Calculated properties

## Mg2Hg8SeS7Te2 [C2]
PBEsol results
mixing enthalpy with respect to I-4m2 MgHg<sub>4</sub>S<sub>4</sub>Te and I-4m2 MgHg<sub>4</sub>Se<sub>4</sub>Te: -4.945 meV/atom

## In<sub>2</sub>Pt<sub>3</sub> [P6<sub>3</sub>/mmc, #194]
r2SCAN+SOC results
remark: doubtful
N(E) within ~0.4 eV of E<sub>F</sub>: 0.242 states/eV per atom